With HSE06, we obtain for N_{O} (site 1 of 2) in YbK2CsP2O8 (P-3m1) (substituted fraction x = 1/16) (remark: doubtful: it includes the strain energy of another functional's geometry) a substitution energy of 5.51 eV.